| Compound | Space group | Case | Method | Remark | Result |
|---|---|---|---|---|---|
| the reaction SiHBr2* → SiBr2* + H* on Si-terminated tetragonal WSi2(112) | - | - | harmonic transition-state theory on rev-vdW-DF2 | this method missed its lab check on barriers | log10 of the rate constant of the forward reaction in s⁻¹ at 200 °C 7.5; log10 of the rate constant of the forward reaction in s⁻¹ at 300 °C 8.3; log10 of the rate constant of the forward reaction in s⁻¹ at 400 °C 8.9; log10 of the site-normalized backward rate constant in s⁻¹ at unit coverages, 300 °C 5.1 |
| beta-Si3N4 | - | O_N–C_Si pair, charge -2, spin 1/2, on the N site with 3 Si at a mean 1.74 Å, about C1 symmetry, nucleus: O with 2 Si at 1.59 to 1.64 Å, part of the defect, 2.4 Å from the atom with the most spin | HSE06 | - | ¹⁷O principal hyperfine coupling constant (smallest in magnitude) -22.4 MHz; ¹⁷O principal hyperfine coupling constant (middle by magnitude) -22.9 MHz; ¹⁷O principal hyperfine coupling constant (largest in magnitude) -35.6 MHz; A_iso^core(¹⁷O) 2.62 MHz |
| gas-phase dissociative ionization e⁻ + InMe(PH3) → In(PH3)⁺ + CH3 + 2 e⁻ | - | - | r2SCAN-D4//ωB97X-D3(BJ) | not checked against measurements | 0 K thermochemical threshold energy 7.34 eV |
| yttrium replacing hafnium paired with a vacancy of oxygen at the 180-degree domain wall on (010) in polar orthorhombic (Pca21) HfO2 | - | with the tetragonal pattern reversed and the polar layers in register, which is locally Pbca, charge +1, defect at (0, 0, 0) and (-0.25, -0.25, 0.25) of the non-polar parent's cell, 3-fold O site, one defect per 53 Å² of wall | r2SCAN on r2SCAN+rVV10 geometries | not checked against measurements; uncorrected for its images' field, which can attract the wall; the defect changes its form as the wall passes | absolute difference in defect energy between the two domains 0.000 eV |
| gaseous nBuSH | - | name: 1-butanethiol | ωB97X-D3(BJ) | - | zero-point energy correction 3.625 eV |
| *AlBr2Cl → *AlBrCl + *Br on Al3Ta(110) (Al-terminated) | - | - | r2SCAN+rVV10//rev-vdW-DF2 | this method puts whole depositions too far uphill | ΔE_r (each adsorbed species calculated separately) 0.44 eV |
| Ru/Pd(2 ML)/Ru(0001) with the overlayer pseudomorphic, single adatom | - | - | PBEsol | the same calculation in r2SCAN+rVV10 missed its lab check on metal adatoms; the added element's arrangement is assumed | atomic adsorption energy with respect to the isolated atom (negative means binding) -4.457 eV |
| low-density amorphous InGaZnO4 (5.53 g/cm³) | - | O atom (neighbours Zn at 1.91 Å (which has 4 O), Zn at 2.07 Å (5 O), In at 2.14 Å (4 O), In at 2.23 Å (5 O); 2.37 Å from the defect) at an O vacancy (charge +1; the missing O was bonded to 2 In and 2 Zn; nearest metals In at 1.9 Å, In at 2.2 Å, Zn at 2.4 Å, Zn at 3.1 Å and Zn at 3.6 Å) | HSE06 on r2SCAN geometries | not checked against measurements; a learned potential made the glass; this form is never the stable one in HSE06 | ¹⁷O isotropic hyperfine coupling constant -61.6 MHz; smallest-magnitude ¹⁷O A-tensor principal component -52.5 MHz; intermediate-magnitude ¹⁷O A-tensor principal component -53.9 MHz; largest-magnitude ¹⁷O A-tensor principal component -78.3 MHz |
| gaseous SiH3(SiMe3) | - | name: (trimethylsilyl)silane | binary-encounter-Bethe (BEB) theory on Hartree-Fock orbitals with an ωB97M-V threshold | not checked against measurements | electron-impact ionization rate constant (Maxwellian EEDF, T_e = 2 eV) 3.7e-16 m³/s; electron-impact ionization rate constant (Maxwellian EEDF, T_e = 3 eV) 3.2e-15 m³/s; electron-impact ionization rate constant (Maxwellian EEDF, T_e = 5 eV) 2.2e-14 m³/s; electron-impact ionization rate constant (Maxwellian EEDF, T_e = 10 eV) 1.2e-13 m³/s |
| Si–H bond cleavage in SiH(SiH3)2-H (Si cluster model) by H2O in aqueous solution | - | 3 further explicit waters, in pure water, associative path | DLPNO-CCSD(T)/CBS//B3LYP-D4 plus ωB97M-V/SMD solvation | this method missed its lab check | ΔG‡(25 °C, largest rise from reactants or any earlier minimum) 145.0 kJ mol⁻¹; log10 of the pseudo-first-order Eyring rate constant per bond in s⁻¹ at 25 °C in pure water -12.6 |
| cubic LiAl3 | Pm-3m | V_Li defect | r2SCAN | not checked against measurements; a lower path may exist | ΔV_m 6.6 Å3; ν_0 (Vineyard) 7.5 THz; imaginary mode frequency at the transition state (absolute value) 3.5 THz |
| α-cristobalite SiO2(101) with 4.9 single silanols per nm² | - | band of the bend of OH bonded to Si (the 2nd highest in wavenumber of 3 such; one mode per cell) at the reacting site after the step O-H* + SiMe2(NMe2)2 → O-SiMe2(NMe2)* + HNMe2, 1.6 nm² cell | r2SCAN+rVV10 | not checked against measurements; the product may have lower forms | infrared intensity I_⊥ (per cell, field perpendicular to the surface plane) 5.7 km/mol |
| the gas-phase reaction MoOCl4 + HOSiH2OSiH2OH → MoO(OSiH2OSiH2OH)Cl3 + HCl | - | second reactant: a molecular model of a pair of neighbouring silanols; surface modeled: silica | ωB97X-D3(BJ) | - | length of the first reactant's molybdenum–chlorine bond undergoing reaction 2.27 Å; Mayer bond order in reactant 1 of the Mo–Cl bond involved in the reaction 1.09; Hirshfeld atomic charge on molybdenum in reactant 1 0.82 e; length of the reacting H–O bond in the second reactant 0.97 Å; BO_Mayer(H–O) of the reacting bond in reactant 2 0.93 |
| cubic zinc-blende GaN with 8.33% of the cations substituted by Zn and 8.33% by Zr | - | stress-free, one quasi-random Ga40Zn4Zr4N48 cell | r2SCAN+rVV10 | - | cell volume normalised by the number of cation sites 23.37 Å3 |
| solid Mo(C9H14Si)2 (C9H14Si has SMILES C[Si](C)(C)c1ccccc1) | - | molecular crystal, space group P212121, 4 formula units per primitive cell, hypothetical packing copied from the Cr analogue | rev-vdW-DF2 | - | average Mo–C bond length 2.288 Å; shortest intermolecular carbon–hydrogen contact distance 2.56 Å; intermolecular d_min(C···C) 3.40 Å; intermolecular d_min(H···H) 2.30 Å |
| amorphous In-Ga-Zn-O (In:Ga:Zn = 10:1:1) | - | O atom (bonded to 4 In at 2.12 to 2.34 Å), defect-free, quenched sample 4 | HSE06 on r2SCAN geometries | such values missed their lab check; a learned potential made the glass | ¹⁷O C_Q 2.45 MHz |
| the gas-phase reaction Al(guan)3 → Al(guan)2 + guan | - | guan: N,N'-diisopropyl-2-dimethylamidoguanidinato | a collision-limit estimate on ωB97M-V//PBE0-D3(BJ) | not checked against measurements | log10 of an upper bound on the high-pressure rate constant in s⁻¹ at 200 °C -28.1; log10 of an upper bound on the high-pressure rate constant in s⁻¹ at 300 °C -19.2; log10 of an upper bound on the high-pressure rate constant in s⁻¹ at 400 °C -13.0 |
| gas-phase reaction VCl3(OiPr) → VCl3 + OiPr | - | - | CCSD(T)//PBE0-D3(BJ) | not checked against measurements; the program warned about an electronic state | bond-breaking enthalpy at 298 K 365.2 kJ mol⁻¹ |
| Ge–Si bond cleavage in Ge(SiH3)F2-SiH3 (a cluster model of SiGe) by F⁻ in aqueous solution | - | 3 further explicit waters, etchant at 1 mol/L, associative path | PBE0-D3(BJ)/SMD//B3LYP-D4 | this method missed its lab check; B3LYP-D4 and ωB97M-V disagree, so the saddle may be misplaced; ωB97M-V's barriers for Ge and SiGe are far above those from measured etch rates | ΔG‡(25 °C, largest rise from reactants or any earlier minimum) 136.6 kJ mol⁻¹; log10 of the reaction rate per bond in 1/s from the Eyring equation at 25 °C with 1 M etchant -11.1 |
| GaN(0001), with three F for every four top Ga atoms | - | reaction GaCl2* + F* + HCl(g) → GaCl3* + HF(g) at a top Ga atom (originally bonded to 3 N and 3 F), 1.40 nm² cell | r2SCAN+rVV10 | not checked against measurements; a state may be metastable; the polar slab has an unscreened field | reaction energy for uptake of the ligand -0.32 eV |
| an isolated pair of neutral I and Pt atoms | - | lowest electronic state found, head-on collision, by centre-of-mass energy | scalar-relativistic MP2 | not checked against measurements | distance of closest approach at 300 eV 1.027 Å; distance of closest approach at 1000 eV 0.770 Å |
| gas-phase dissociative electron attachment e⁻ + ZnEt(NEt2) → Zn(NEt2)⁻ + C2H5 | - | - | ωB97M-V//ωB97X-D3(BJ) | not checked against measurements | 0 K thermochemical threshold energy 1.69 eV |
| Si-I | - | Sn_Si–B_Si pair, charge -1, C3v symmetry, local vibrational mode: the highest of 2, 2-fold degenerate | PBEsol at r2SCAN's lattice | - | harmonic vibrational frequency (64-site supercell, single k-point) 658 cm^-1 |
| perovskite SrTiO3 supercell of 4 formula units with 1 Ti replaced by Zn and 1 O removed | - | lowest arrangement found, stress-free, space group Cm, pseudocubic axes a ≤ b ≤ c, single domain at 0 K and fixed strain | LDA | the same calculation in r2SCAN+rVV10 missed its lab check; the cell is polar, so this may be a frozen ferroelectric's response; omits the quantum motion that keeps real SrTiO3 non-polar | relative permittivity ε_r in the b direction from the D–E chord between ±1 MV/cm 78.1; field-induced polarization along b at 1 MV/cm 6.82 μC cm⁻²; stored energy density at 1 MV/cm along the b axis 3.29 J/cm³ |
| wurtzite AlN | P6_3mc | C_i defect, charge 0, spin 1, about Cs symmetry, nucleus: Al with 4 N at 1.92 to 1.96 Å, 2.49 Å from the atom with the most spin | DD-PBE0 on HSE06 geometries | the ground state is unsure | e²qQ/h of ²⁷Al 4.73 MHz; net unpaired spin inside the atomic Voronoi polyhedron 0.024 electrons |
| aqueous cleavage of the Si-N bond of SiF3-NHSiH3 (a cluster model of silicon nitride) by water (helped by NH4⁺) | - | 3 further explicit waters, etchant at 1 mol/L, associative path | ωB97M-V/C-PCM//B3LYP-D4 | this method missed its lab check; ωB97M-V's Si-N barriers are far below those from measured etch rates | ΔG‡(25 °C, largest rise from reactants or any earlier minimum) 45.3 kJ mol⁻¹; log10 of the reaction rate per bond in 1/s from the Eyring equation at 25 °C with 1 M etchant 4.9 |
| gaseous MnI(CO)2 | - | name: dicarbonyliodomanganese | binary-encounter-Bethe (BEB) theory on Hartree-Fock orbitals with an ωB97M-V threshold | not checked against measurements; Hartree-Fock's electronic state may differ from DFT's | maximum total electron-impact ionization cross section 13.1 Å²; electron energy at the peak of the ionisation cross section 72 eV |
| aqueous etching reaction in which HF acts with ethanoic acid to split the Si–N bond of Si(NH2)3-N(SiH3)2 (a model cluster for Si3N4) | - | 3 further explicit waters, etchant at 1 mol/L, its parts already together, associative path | ωB97M-V/SMD//B3LYP-D4 | this method missed its lab check; probably overstates the barrier, as another protonated group would leave first; another path, with a much lower barrier, may be taken instead; ωB97M-V's Si-N barriers are far below those from measured etch rates | Gibbs free energy barrier at 25 °C (largest rise from the reactants or any preceding minimum, including off-path minima) 82.6 kJ mol⁻¹; common logarithm of the transition-state theory (TST) rate per bond per second with 1 molar pre-associated etchant at 25 °C -1.7 |
| a Ge dangling bond (backed by three Ge) near the interface of GeO2 on Ge(001) | - | 1.5 Å into the Ge from interface 2, total charge 0, reaction: Ge-H → H in one of that atom's back bonds | r2SCAN | one path at one site in one model; only H's modes are counted; not checked against measurements | zero-point energy contribution to the forward reaction barrier for hydrogen (¹H) -0.060 eV; zero-point correction to the forward migration or reaction barrier for ²H -0.043 eV; ZPVE correction to the reverse reaction barrier with H -0.021 eV; zero-point vibrational energy correction to the reverse activation barrier, deuterium isotope -0.015 eV; ZPE correction to ΔE_rxn with ordinary hydrogen (protium) -0.040 eV; zero-point vibrational energy (ZPVE) correction to the energy of reaction, deuterium case -0.028 eV |
| elementary step CH2CCH2* + O* → CH2CCH* + OH* on Ir(211) | - | - | rev-vdW-DF2 | - | C-H separation at the saddle point for the dissociating bond 1.37 Å; H···O distance in the TS geometry (bond making) 1.23 Å; absolute value of the transition-state imaginary frequency, frozen slab 1438 cm^-1; q_Bader(ads) at the TS -0.65 e; zero-point energy correction to the forward activation energy -0.18 eV |
| electron-induced dipolar dissociation of gaseous AlClBr into Cl⁻ and AlBr⁺ | - | - | ωB97M-V//ωB97X-D3(BJ) | not checked against measurements | 0 K thermochemical threshold energy 8.38 eV |
| the gas-phase dissociative electron attachment e⁻ + YCl2(NEtMe) → YCl2 + NEtMe⁻ | - | - | r2SCAN-D4//ωB97X-D3(BJ) | not checked against measurements | 0 K thermochemical threshold energy 3.10 eV |